First-principles data

HSEsol predicts that InAl₃Te₄ (Cm, monoclinic) has an E_f of -0.40 eV/atom.
r2SCAN+rVV10 predicts that KErTe2 (R-3m) has an E_f of -1.64 eV/atom.
r2SCAN+rVV10 predicts that YSe₂ (Immm, orthorhombic) has an E_f of -1.81 eV/atom.
r²SCAN predicts that Pd3Se4 (C2/m) has an E_f of -0.29 eV/atom.
r²SCAN gives MgAl₂GeN₄ (Pmn2₁, orthorhombic) an E_f of -1.18 eV/atom.
r2SCAN+U gives WMo2O6 (P42/mnm) an E_f of -2.10 eV/atom.
r2SCAN+rVV10 gives Sr(SCN)2 (C2/c) an E_f of -0.58 eV/atom.
r²SCAN predicts that Sc₂AlTi₂N₃ (P6₃/mmc, hexagonal) has an E_f of -1.69 eV/atom.
r²SCAN gives Ca₄Ru₆O₁₉ (I23, cubic) an E_f of -1.70 eV/atom.
r²SCAN predicts that Na₄SnO₄ (P1̄, triclinic) has an E_f of -1.71 eV/atom.
r2SCAN+rVV10 predicts that BaMg₂P₂ (P3̄m1, trigonal) has an E_f of -1.13 eV/atom.
HSE06 gives Rb₃Ta(O₂)₄ (I4̄2m, tetragonal) an E_f of -1.43 eV/atom.
r²SCAN gives NiMnFeO4 (Imma) an E_f of -1.72 eV/atom.
r²SCAN gives Nb₄W₅ (I4/mmm, tetragonal) an E_f of -0.04 eV/atom.
r²SCAN gives CaLa₃Si₈ (P4̄m2, tetragonal) an E_f of -0.63 eV/atom.
r2SCAN+U+rVV10 predicts that LiAlTiO4 (Imma) has an E_f of -3.12 eV/atom.